Computed values

Compound  System  Method  Remark  Binding energy (positive if they attract) (Sc_Hf(+1) + Sn_Hf(+1) → Sc_Hf–Sn_Hf(+2)) [eV]
baddeleyite-type hafnium oxide  Sn_Hf-Sc_Hf pair  PBE0  the host may rearrange around Sc_Hf(+1)  -0.02